1. clean Si(100)-p(2×2) with buckled dimers, surface Si atom (bonded to 3 Si, and to N of the adsorbate; 0.3 Å below the adsorbate-free surface's top heavy atom; one of 2 alike) beside reacted Ta(NMe2)5 (split into C6H18N3Ta (on Si) and 2 × C2H6N (on Si)), coverage 0.85 per nm²: PBEsol ΔSCF on r2SCAN+rVV10 geometries (remark: its lab check passed, but had no case like this; other products may be lower) core-level Si 2p3/2 binding energy (from the vacuum level of the adsorbate-free surface, calibrated to one measured line) 104.81 eV, core-level Si 2p3/2 binding-energy shift (relative to the substrate's own line) 0.47 eV
2. SiO₂ (amorphous, dried, strained and exposed Si, free OH: 1.4/nm²), surface Si atom (bonded to 4 O; 1.1 Å below the surface's top heavy atom; one of 8 alike): HSE06 ΔSCF on r2SCAN+rVV10 geometries (remark: its lab check passed, but had no case like this; one small patch, and a learned potential made the glass; the surface is metastable, as it has a lower form) core-level Si 2p3/2 binding energy (from the vacuum level, calibrated to one measured line) 109.41 eV, core-level Si 2p3/2 binding-energy shift (relative to the substrate's own line) 0.56 eV